Calculated properties

compound & symmetry & functional & unscreened plasma energy of free electrons [eV] & least unscreened plasma energy over polarisations [eV] & lowest plasmon [eV] & plasmonic quality −ε1/ε2 at 633 nm & sunlight absorbed by an opaque piece [%] & daylight through a 10 nm film [%] \\
\hline
Sr2CaAg3Sn4 & P-4m2 & DFT (r2SCAN) & 4.04 & 1.38 & 11.78 & 0.04 & 41 & 30 \\
intermetallic Ca$_{2}$Pd$_{5}$Al$_{2}$Sn & P4/mbm, #127 & DFT (r2SCAN) & 4.20 & 3.65 & 10.32 & 0.71 & 36 & 36 \\